We ran DFT-r2SCAN on an In atom (bonded to 6 O; 3.86 Å from the defect) at an O vacancy holding one H (charge -1; as H on metal; the missing O was bonded to 1 In, 1 Ga and 1 Zn; nearest metals Zn at 2.0 Å, In at 2.1 Å, Ga at 2.2 Å, Ga at 2.6 Å and Ga at 2.9 Å) in InGaZnO4 in the amorphous phase (remark: not checked against measurements; a learned potential made the glass; it may ionize in a larger cell; metals trap two of the electrons, and in HSE06 such forms are almost never as stable as charge +1; without the cell's charged background, about 0.2 eV higher per unit of positive charge; with the core hole its sign may differ) and found that its initial-state In 1s binding-energy shift (relative to its element's mean in the defect-free film) is 0.21 eV and its initial-state In 1s binding-energy shift (relative to the same atom without the defect) is -0.10 eV.